Simulation summary

A (100)-oriented slab of NbTiO<sub>4</sub> (~10 Å thick ({110} of the parent tetragonal lattice), outermost O replaced by S) was studied in RPBE, where its net magnetic moment equals 0.07 μB/atom.
HoYN<sub>2</sub> (#123) was studied in GGA-PBEsol, where its net magnetic moment equals 1.01 μB/atom.
Experimentally, Co (Fm-3m) has a saturation moment per atom of 1.753 μB (fcc, 0 K). fcc cobalt was studied in r²SCAN, where its net magnetic moment equals 1.83 μB/atom.
Within LDA, Fe3Co2 (R-3m) is found to have a net magnetic moment of 2.12 μB/atom.
Within GGA-PBEsol, the (010) surface of AlMn<sub>2</sub>Y<sub>2</sub>Sb (#38) (7.9-Å-thick slab) is found to have a net magnetic moment of 0.83 μB/atom.
trirutile iron tellurate was studied in PBE+U (remark: not the ground state), where its net magnetic moment equals 1.10 μB/atom.
Within PBE+D3(BJ), a sheet of VNbSe4 (P2/m) (1 layer) is found to have a net magnetic moment of 0.20 μB/atom.
FeLa<sub>2</sub>ScO<sub>6</sub> (#148) was studied in r²SCAN (remark: not the ground state), where its net magnetic moment equals 0.50 μB/atom.
Co<sub>3</sub>Nb<sub>2</sub>TaGe<sub>2</sub>Si (#38) was studied in revPBE, where its net magnetic moment equals 0.15 μB/atom.
Within GGA-PBEsol, MnNa<sub>2</sub>Cl<sub>4</sub> (#55) is found to have a net magnetic moment of 0.71 μB/atom.
The (10-10) surface of hcp nickel (8.5-Å-thick slab) was studied in GGA-PBEsol, where its net magnetic moment equals 0.64 μB/atom.
Within AM05, the (11-20) surface of CrAgTe<sub>2</sub> (#164) (4.2-Å-thick slab) is found to have a net magnetic moment of 0.75 μB/atom.